Computed values

| Crystal | Space group | Functional | Real permittivity ε′ at 633 nm | Imaginary part of the dielectric function at 633 nm |
|---|---|---|---|---|
| PdPt<sub>2</sub>Cu<sub>2</sub> | Cmmm | DFT-r2SCAN | -15 | 18 |
| ZrRu<sub>3</sub>Ga<sub>2</sub> | P-3m1 | DFT-r2SCAN | 9.0 | 18 |
| Sc<sub>6</sub>C<sub>2</sub>AsSe<sub>3</sub> | C2/m | DFT-r2SCAN | 15 | 8.0 |
| Co<sub>2</sub>Ir | Immm | DFT-r2SCAN | -8.3 | 28 |
| MgCuZn<sub>3</sub> | Cmcm | DFT-r2SCAN | -26 | 24 |
| Sc<sub>2</sub>CoNi | Fm-3m | DFT-r2SCAN | -0.47 | 13 |
| Ba<sub>2</sub>Ir<sub>3</sub>AuSn<sub>4</sub> | P-4m2 | DFT-r2SCAN | -6.5 | 14 |
| Rh₄NdB₄ | No. 137 | DFT-r2SCAN | 0.46 | 19 |
| Ca<sub>2</sub>IrZnN | P4/mmm | DFT-r2SCAN | -7.7 | 12 |
| Sr<sub>2</sub>Ag<sub>7</sub>Al<sub>3</sub> | P2/m | DFT-r2SCAN | -11 | 8.7 |
| Ti<sub>3</sub>Ta<sub>2</sub>Ge<sub>3</sub> | P6<sub>3</sub>/mcm | DFT-r2SCAN | -0.60 | 20 |
| IrAgZn<sub>2</sub> | Fm-3m | DFT-r2SCAN | -9.9 | 16 |
| WNi4Ir | F-43m | DFT-r2SCAN | -8.2 | 40 |
| MgFe<sub>2</sub>RuC | P4/mmm | DFT-r2SCAN | 5.0 | 16 |
| Ti<sub>3</sub>C | Immm | DFT-r2SCAN | 3.6 | 18 |
| YCoSiN | P4/nmm | DFT-r2SCAN | 6.3 | 6.7 |
| Sr<sub>2</sub>YScSe<sub>4</sub> | P2/m | r2SCAN+rVV10 | 0.19 | 1.9 |
| Mg<sub>6</sub>ZnGa | I4/mmm | DFT-r2SCAN | -33 | 14 |
| ScMgNi | Cmcm | DFT-r2SCAN | -8.8 | 19 |
| Cu<sub>2</sub>MnSbO<sub>4</sub> | P-3m1 | r2SCAN+U | 5.9 | 4.2 |
| CrMn<sub>2</sub>Fe<sub>5</sub> | I4/mmm | DFT-r2SCAN | -4.9 | 22 |
| Mg2Zr2Zn | I4/mmm | DFT-r2SCAN | -2.6 | 20 |
| Ca<sub>2</sub>AgGe | Fm-3m | DFT-r2SCAN | -0.70 | 20 |
| Ta2Pd6Pt | C2/m | DFT-r2SCAN | 4.2 | 25 |
| LaMgN3 | P-1 | DFT-r2SCAN | 3.5 | 1.5 |
| CaNiSi<sub>3</sub> | I4mm | DFT-r2SCAN | 3.3 | 16 |
| LaInGa<sub>2</sub> | P4/mmm | DFT-r2SCAN | -21 | 26 |
| Zr<sub>3</sub>Pd<sub>2</sub>PtGa<sub>3</sub> | P-6 | DFT-r2SCAN | 7.9 | 28 |
| BaMg<sub>5</sub>Si<sub>3</sub> | Cmcm | DFT-r2SCAN | 23 | 21 |
| CsTl6Bi2 | P4/mmm | r2SCAN+rVV10 | -4.2 | 25 |
| BaSn<sub>2</sub>Sb<sub>2</sub> | R-3m | r2SCAN+rVV10 | 23 | 22 |
| PtAu<sub>2</sub>Bi<sub>6</sub> | P-31m | r2SCAN+rVV10 | -16 | 23 |